Computed values

Within DFT (r2SCAN), a (10-11)-oriented rhombohedral B6O surface (space group R-3m) (O termination above 2 B) is found to have a mean of the two principal surface stresses (tension positive) of -1.5 N/m.
a (11-23)-oriented trigonal Ti9O2N4 surface (space group P-3c1) (a half layer of O2N4 termination above 9 Ti) was studied in DFT (r2SCAN), where its vacuum work function equals 3.89 eV.
Within r2SCAN with HSE06 band edges, an oxygen vacancy (V_O) in orthorhombic CaLu2O4 (space group Pnma) (Wyckoff position 4c at (0.49, 0.25, 0.29)) (remark: further charges may be stable) is found to have an emission bandwidth at 300 K for hole capture by a center of charge +1 of 0.63 eV.
Interstitial Li in α-MoO3 (space group Pnma) was studied in hybrid DFT (HSE06) (remark: further charges may be stable), where its zero-phonon line for hole capture in charge state 0 equals 3.18 eV, its E_rel (h⁺ capture at q = 0) equals 0.76 eV, its average phonon energy for hole capture in charge state 0 equals 80 meV, its lower limit of the Huang-Rhys parameter for hole capture at q = 0 equals 9.6, its classical barrier ΔEb for non-radiative hole capture in the 0 charge state equals 1.92 eV and its photoluminescence peak energy for radiative recombination of a valence-band hole with the defect in charge state 0 equals 2.42 eV.